DFT results

## amorphous InGaZnO4 (cooled at 3 K/ps), In atom (bonded to 6 O; 3.15 Å from the defect) at interstitial H (charge -1; as H on metal; nearest metals In at 1.8 Å, Zn at 1.9 Å, Zn at 2.1 Å, Zn at 2.3 Å and In at 3.2 Å)
HSE06 on r2SCAN geometries results
remark: such values missed their lab check, which had only other elements; a learned potential made the glass; usually not the lowest form at this charge; includes a lasting rearrangement of the glass
quadrupole coupling C_Q of ¹¹⁵In: -178 MHz